We ran MGGAC on the (001) surface of RuRh5Al6 (space group Immm) (12.6 Å film) and found that its density of electronic states g(E) within roughly 0.2 eV on either side of the Fermi level is 0.323 states/eV per atom.
We ran PBEsol on a (110)-oriented YbHg surface (space group Pm3̄m, #221) (film 10.4 angstroms in thickness) (remark: doubtful) and found that its density of electronic states g(E) within roughly 0.2 eV on either side of the Fermi level is 2.061 states/eV per atom.
We ran PBEsol on a (100)-oriented Ti₂VO₄ surface (space group Fdd2, #43) (film 7.1 angstroms in thickness) and found that its density of electronic states g(E) within roughly 0.2 eV on either side of the Fermi level is 0.556 states/eV per atom, its spin polarization ratio near the Fermi energy is 10.19 % and its largest local magnetic moment (spin contribution) is 1.569 Bohr magnetons.
We ran r2SCAN on the (001) surface of Ca4PdIn (space group C2/c) (11.2 Å film) and found that its density of electronic states g(E) within roughly 0.2 eV on either side of the Fermi level is 0.555 states/eV per atom.
When a (100)-oriented NbPtPd₄ surface (space group Cmmm, #65) (film 3.9 angstroms in thickness) is calculated with PBEsol, the density of electronic states g(E) within roughly 0.2 eV on either side of the Fermi level is 1.017 states/eV per atom.
When a (010)-oriented Ca₂Fe₂Ge₂N surface (space group C2/m, #12) (film 7.9 angstroms in thickness) is calculated with r2SCAN, the density of electronic states g(E) within roughly 0.2 eV on either side of the Fermi level is 0.688 states/eV per atom.
We ran LDA on a (110)-oriented AgCu₂Al surface (space group P4mm, #99) (film 10.9 angstroms in thickness) and found that its density of electronic states g(E) within roughly 0.2 eV on either side of the Fermi level is 0.346 states/eV per atom.
We ran PBEsol on a (100)-oriented PdIn₂ surface (space group I4/mcm, #140) (film 6.5 angstroms in thickness) (remark: doubtful) and found that its density of electronic states g(E) within roughly 0.2 eV on either side of the Fermi level is 0.519 states/eV per atom.